According to RPBE, Al diffusion along the coincident-site Mo(110)/TiN(111) heterointerface (Ti-terminated TiN) (matched at 14:13 surface cells, rotated by 0.8°, TiN strained by 0.2% and -2.7%) (remark: the same calculation in r2SCAN missed its lab check; an idealized interface) has a migration barrier of the pair of substitutional Al and a vacancy on Mo sites (along [-111]) of 1.32 eV and a migration barrier of the pair of substitutional Al and a vacancy on Mo sites (along [1-12]) of 1.32 eV.